BaHgAs (space group P6<sub>3</sub>/mmc, #194) was studied in PET-OMAD-S (machine-learned potential), where its formation energy equals -0.7 eV/atom.